Calculated properties

According to HSE06, neutral vanadium on the molybdenum site (site 1 of 4) in V3Mo5N8 (#10) (32 atoms/cell) has a density of states within about 0.4 eV of the Fermi energy of 0.245 states/eV per atom.

According to r²SCAN, nickel at the iron position (NiFe) in Zr5FeSb3 (#193) (sublattice concentration 1/4) has a density of states within about 0.4 eV of the Fermi energy of 0.604 states/eV per atom, a spin polarization P close to the Fermi level of 3.67 %, a net μ_spin per cell of 5.128 μB and a highest spin magnetic moment among all atomic sites of 2.461 μB.

According to r²SCAN, a neutral vacancy on the silicon sublattice (VSi) in CaYPd5Si2 (#123) (36 atoms/cell) has a density of states within about 0.4 eV of the Fermi energy of 0.429 states/eV per atom.

According to r²SCAN, the Pt7Au2(0001) surface (#162) (20.6 Å thick film) has an electron work function of 5.79 eV.

At the BEEF-vdW level, LuZrCoNiAl (#25) shows a density of states within about 0.4 eV of the Fermi energy of 0.899 states/eV per atom.

According to HSE06, the Mg4La2PtCu(0 1 0) surface (#38) (8.7 Å thick film) has an electron work function of 3.21 eV.

At the r²SCAN level, the (010) surface of NbCuSn (Pnma) (7.8 Å film) shows a computed band gap Eg of 0.00 eV.

At the r²SCAN level, a silver substitutional (AgAu) in Au (Ag doping level: 6.25%) shows a density of states within about 0.4 eV of the Fermi energy of 0.266 states/eV per atom.

At the PBEsol+DMFT level, Hf3MnPd2 (#99) shows a computed band gap Eg of 0.00 eV.

According to r²SCAN, a film with its surfaces parallel to the (001) planes of Sc2N (≈7 Å thick, Sc → Ga substitution at the outermost Sc sites) has a density of states within about 0.2 eV of the Fermi energy of 0.287 states/eV per atom.

In the lab, AgGaS2 (I-42d) shows a band gap of 2.64 eV (chalcopyrite, 298 K, direct). At the DD-r2SCANH level, tetragonal AgGaS2 shows a computed widest band gap in the vicinity of the Fermi level of 2.432 eV and a computed occupied-unoccupied gap of 2.432 eV.

At the PBEsol level, strontium at the vanadium position (Sr_V) in tetragonal LaVO4 (#141) (sublattice concentration 1/6) shows a net μ_spin per cell of 3 μB and a highest spin magnetic moment among all atomic sites of 0.873 μB.